| compound | space group | system | method | remark | log10 of the equilibrium concentration of dissolved P in atoms per host atom at 100 °C |
|---|---|---|---|---|---|
| platinum dialuminide (PtAl$_{2}$) | Fm$\bar{3}$m | $\mathrm{P_{i}}$, P on the Pt site with the host atom pushed off it, p(PH$_{3}$) = p(H$_{2}$) = 1 bar, assuming no compound formation | RPBE on rescaled r²SCAN geometries | not checked against measurements; the lowest interstitial has a host atom off its site, which may take a high barrier to reach; in the undisturbed crystal it would dissolve less, bind to vacancies much more strongly and perhaps move faster | -2.1 |